According to DFT (r2SCAN), Mn at the (11-24)[1-100] symmetric tilt grain boundary in hcp Ru (most stable interstitial site, one solute atom per 0.65 nm²) (remark: this method missed its lab check) has a segregation energy from substitutional solution in bulk ruthenium (negative when the solute is bound) of 0.34 eV.